{"formula": "cryolite-type Na3CrF6", "xc": "r²SCAN+U", "elastic tensor component C11 [GPa]": 87.1, "elastic tensor component C12 [GPa]": 42.4, "elastic tensor component C13 [GPa]": 29.7, "elastic tensor component C22 [GPa]": 108, "elastic tensor component C23 [GPa]": 31.8, "elastic tensor component C33 [GPa]": 91.7}
{"formula": "orthorhombic BaCl2", "sg": "Pnma", "xc": "r²SCAN+rVV10", "elastic tensor component C11 [GPa]": 50.0, "elastic tensor component C12 [GPa]": 26.8, "elastic tensor component C13 [GPa]": 25.0, "elastic tensor component C22 [GPa]": 52.0, "elastic tensor component C23 [GPa]": 29.9, "elastic tensor component C33 [GPa]": 65.9}
{"formula": "Nd2Al3Ge4", "sg": "Cmce", "xc": "DFT-r2SCAN", "elastic tensor component C44 [GPa]": 61.5, "elastic tensor component C55 [GPa]": 43.3, "elastic tensor component C66 [GPa]": 45.5}
{"formula": "Ca4ScAg5", "sg": "P4/mmm", "xc": "DFT-r2SCAN", "elastic tensor component C11 [GPa]": 67.5, "elastic tensor component C12 [GPa]": 38.7, "elastic tensor component C13 [GPa]": 33.9, "elastic tensor component C33 [GPa]": 70.8, "elastic tensor component C44 [GPa]": 18.7, "elastic tensor component C66 [GPa]": 25.0}